{"formula": "SrCa3Ge2", "sg": "Pmc2_1", "case": "conduction-band electrons", "xc": "HSE06+SOC", "Seebeck coefficient α for a doping density of 1e+18/cm³ at 300 K [μV/K]": -352, "Seebeck coefficient α for a doping density of 1e+19/cm³ at 300 K [μV/K]": -168, "Seebeck coefficient α for a doping density of 1e+20/cm³ at 300 K [μV/K]": -62, "Seebeck coefficient α for a doping density of 1e+21/cm³ at 300 K [μV/K]": -41}
{"formula": "GeNb2O6", "sg": "Cc", "case": "conduction-band electrons", "xc": "r2SCAN+SOC", "Seebeck coefficient α for a doping density of 1e+18/cm³ at 300 K [μV/K]": -711, "Seebeck coefficient α for a doping density of 1e+19/cm³ at 300 K [μV/K]": -513, "Seebeck coefficient α for a doping density of 1e+20/cm³ at 300 K [μV/K]": -317, "Seebeck coefficient α for a doping density of 1e+21/cm³ at 300 K [μV/K]": -130}
{"formula": "Na2Si2O5", "sg": "P2_1/c", "case": "conduction-band electrons", "xc": "HSE06+SOC", "Seebeck coefficient α for a doping density of 1e+18/cm³ at 300 K [μV/K]": -402, "Seebeck coefficient α for a doping density of 1e+19/cm³ at 300 K [μV/K]": -211, "Seebeck coefficient α for a doping density of 1e+20/cm³ at 300 K [μV/K]": -71}
{"formula": "orthorhombic perovskite ScAlO3", "case": "holes in the valence band", "xc": "HSE06+SOC", "Seebeck coefficient α for a doping density of 1e+18/cm³ at 300 K [μV/K]": 574, "Seebeck coefficient α for a doping density of 1e+19/cm³ at 300 K [μV/K]": 377, "Seebeck coefficient α for a doping density of 1e+20/cm³ at 300 K [μV/K]": 190, "Seebeck coefficient α for a doping density of 1e+21/cm³ at 300 K [μV/K]": 66}
{"formula": "Ho2O2Se", "sg": "P-3m1", "case": "conduction-band electrons", "xc": "HSE06", "Seebeck coefficient α for a doping density of 1e+18/cm³ at 300 K [μV/K]": -502, "Seebeck coefficient α for a doping density of 1e+19/cm³ at 300 K [μV/K]": -307, "Seebeck coefficient α for a doping density of 1e+20/cm³ at 300 K [μV/K]": -135, "Seebeck coefficient α for a doping density of 1e+21/cm³ at 300 K [μV/K]": -36}
{"formula": "mullite-type Bi2Al4O9", "case": "conduction-band electrons", "xc": "HSE06+SOC", "Seebeck coefficient α for a doping density of 1e+18/cm³ at 300 K [μV/K]": -444, "Seebeck coefficient α for a doping density of 1e+19/cm³ at 300 K [μV/K]": -251, "Seebeck coefficient α for a doping density of 1e+20/cm³ at 300 K [μV/K]": -92, "Seebeck coefficient α for a doping density of 1e+21/cm³ at 300 K [μV/K]": -28}
{"formula": "Ba4RhSbO8", "sg": "Cmmm", "case": "conduction-band electrons", "xc": "HSE06+SOC", "Seebeck coefficient α for a doping density of 1e+18/cm³ at 300 K [μV/K]": -554, "Seebeck coefficient α for a doping density of 1e+19/cm³ at 300 K [μV/K]": -356, "Seebeck coefficient α for a doping density of 1e+20/cm³ at 300 K [μV/K]": -159, "Seebeck coefficient α for a doping density of 1e+21/cm³ at 300 K [μV/K]": -24}
{"formula": "Rb3PtH5", "sg": "P4/mbm", "case": "holes", "xc": "r2SCAN+SOC", "Seebeck coefficient α for a doping density of 1e+18/cm³ at 300 K [μV/K]": 512, "Seebeck coefficient α for a doping density of 1e+19/cm³ at 300 K [μV/K]": 316, "Seebeck coefficient α for a doping density of 1e+20/cm³ at 300 K [μV/K]": 138, "Seebeck coefficient α for a doping density of 1e+21/cm³ at 300 K [μV/K]": 23}